DFT results

| Formula | Case | Theory | Remark | IP [eV] |
|---|---|---|---|---|
| hafnium zirconium selenide Hf3ZrSe8 | freestanding sheet, +0.75% equibiaxial in-plane strain | DFT-PBE | - | 5.66 |
| HfSTe | sheet | DFT-r2SCAN | - | 4.86 |
| zirconium tin sulfide ZrSnS4 | freestanding sheet, +2.4% in-plane uniaxial strain perpendicular to the shortest lattice vector, other dimensions fixed | DFT (LDA) | - | 6.76 |
| gallium(II) sulfide | freestanding sheet, -1.5% equibiaxial in-plane strain | rev-vdW-DF2 | - | 6.32 |
| ScSbTe3 | freestanding sheet | DFT (LDA) | - | 5.46 |
| bismuth(III) sulfide | freestanding sheet | DFT (LDA) | - | 5.96 |
| hafnium zirconium sulfide HfZrS4 | freestanding sheet | DFT-PBE | - | 6.45 |
| ZnPbCl6 | sheet | HSE06@PBE | - | 9.00 |
| GeSe | sheet, -0.5% biaxial strain in its plane | DFT-HSE06 | doubtful | 6.12 |
| Ge2SeTe | sheet, +1.5% biaxial strain in its plane | HSE06@PBE | - | 4.56 |
| Sn3Se5S | freestanding sheet | HSE06@PBE | doubtful | 6.47 |
| InS | sheet, +1.5% uniaxial strain in its plane, at right angles to a shortest lattice vector | DFT-PBE | - | 6.30 |
| cadmium selenide | freestanding sheet | optB88-vdW | doubtful | 6.30 |
| Hf2SSe3 | freestanding sheet | DFT-PBE | - | 5.50 |
| tungsten molybdenum oxide WMoO6 | freestanding sheet, +1% equibiaxial in-plane strain | rVV10 | doubtful | 8.94 |
| Pb2SSe | freestanding sheet, +2% equibiaxial in-plane strain | HSE06@PBE | - | 4.79 |